DFT results

According to r²SCAN+U, ZnNi<sub>2</sub>WO<sub>6</sub> [#146] has a 2p orbital population per O atom (occupied states) of 5.1 and an occupied O 2p band center relative to the valence band maximum of -3.31 eV.